[r2SCAN on r2SCAN+rVV10 geometries] N-doped 2H-MoSe2 (P63/mmc) with 1.56% of Se sites substituted (5.0×10²⁰ cm⁻³), bulk layered structure, periodically repeated neutral impurities, r2SCAN+rVV10 lattice of the pure host, spin-orbit coupling not included (remark: not checked against measurements; its carriers are neither clearly free nor bound; the valence band edge is ill-defined): calculated mean energy of the minority-spin in-gap impurity band above the valence band maximum = 0.15 eV, calculated lowest energy of the in-gap impurity band in the minority-spin channel with respect to the valence band edge = 0.10 eV, calculated upper edge of the minority-spin impurity band in the gap, measured from the valence band maximum = 0.23 eV, fractional occupancy of the in-gap impurity band in the minority-spin channel = 9 %, N character of the minority-spin in-gap impurity band = 12 %, projection of the spin-down (minority) in-gap impurity band onto the atoms adjacent to N = 14 %
[LAK on r2SCAN geometries] 3C-SiC (F-43m) with In on 3.12% of the Si sites (1.5×10²¹ cm⁻³), periodic array of neutral dopants, at the undoped r2SCAN lattice, no spin-orbit coupling (remark: not checked against measurements; its carriers are neither clearly free nor bound; the valence band edge is ill-defined): calculated mean energy of the minority-spin in-gap impurity band above the valence band maximum = 0.16 eV, calculated lowest energy of the in-gap impurity band in the minority-spin channel with respect to the valence band edge = 0.03 eV, calculated upper edge of the minority-spin impurity band in the gap, measured from the valence band maximum = 0.30 eV, fractional occupancy of the in-gap impurity band in the minority-spin channel = 54 %, In character of the minority-spin in-gap impurity band = 13 %, projection of the spin-down (minority) in-gap impurity band onto the atoms adjacent to In = 30 %
[r²SCAN] 4H-SiC (P63mc) with In on 6.25% of the Si sites (3.0×10²¹ cm⁻³), periodic array of neutral dopants, site beside 4 C (hexagonal), at the undoped r2SCAN lattice, site symmetry 3m, no spin-orbit coupling (remark: not checked against measurements; another form is close in energy, and other methods may prefer it; its carriers are neither clearly free nor bound; the valence band edge is ill-defined): calculated mean energy of the minority-spin in-gap impurity band above the valence band maximum = 0.33 eV, calculated lowest energy of the in-gap impurity band in the minority-spin channel with respect to the valence band edge = -0.28 eV, calculated upper edge of the minority-spin impurity band in the gap, measured from the valence band maximum = 0.74 eV, fractional occupancy of the in-gap impurity band in the minority-spin channel = 39 %, In character of the minority-spin in-gap impurity band = 21 %, projection of the spin-down (minority) in-gap impurity band onto the atoms adjacent to In = 53 %
[r²SCAN] heavily nitrogen-doped 3C-SiC (F-43m) with 1.56% silicon-site substitution (7.6×10²⁰ cm⁻³), neutral dopants in a periodic supercell, lattice constants fixed at the undoped r2SCAN values, 3m site symmetry, without SOC (remark: not checked against measurements): calculated mean energy of the minority-spin in-gap impurity band above the valence band maximum = 0.38 eV, calculated lowest energy of the in-gap impurity band in the minority-spin channel with respect to the valence band edge = 0.18 eV, calculated upper edge of the minority-spin impurity band in the gap, measured from the valence band maximum = 0.54 eV, fractional occupancy of the in-gap impurity band in the minority-spin channel = 100 %, N character of the minority-spin in-gap impurity band = 22 %, projection of the spin-down (minority) in-gap impurity band onto the atoms adjacent to N = 24 %